Calculated properties

Compound, Space group, Functional, Energy of formation [eV/atom]
KCoMn₂O₆, "Cm, No. 8", r2SCAN+U, -1.81
BaIn₂Te₄, "I422, No. 97", r2SCAN meta-GGA, -0.97
Pr₈Mn₇GeO₂₄, "P-1, No. 2", r2SCAN+U, -2.94
TaNb2Os4Ir, Amm2, r2SCAN meta-GGA, -0.29
LuCo5, P6/mmm, r2SCAN meta-GGA, -0.10
CsCl-type LaIn, "Pm-3m, No. 221", r2SCAN meta-GGA, -0.64
MgVO2, R-3m, DFT (PBE), -2.16
Nb2CS MAX phase, P63/mmc, DFT (PBE), -0.83
magnesium tetraphosphide (MgP₄), "P2₁/c, No. 14", r2SCAN meta-GGA, -0.40
Cs6V2Br5F7, P4mm, r2SCAN+U, -2.58
LiV₂F₆, "R3, No. 146", r2SCAN meta-GGA, -3.19
Tm₈Ir₃Au₅, "Pm-3m, No. 221", r2SCAN meta-GGA, -0.98